Simulation summary

[DFT-HSE06] monoclinic HfO2, Os at the Hf position (OsHf), charge 0, spin 1, about C1 symmetry, nucleus: Hf with 7 O at 2.04 to 2.29 Å, 3.35 Å from the atom with the most spin, mean of 2 alike (remark: hardly checked against measurements for such a metal; the isotropic part lacks core polarization): ¹⁷⁷Hf A-tensor eigenvalue of smallest magnitude = 7.57 MHz, ¹⁷⁷Hf principal hyperfine coupling constant (middle by magnitude) = 7.87 MHz, largest-magnitude principal value of the ¹⁷⁷Hf hyperfine tensor = 9.12 MHz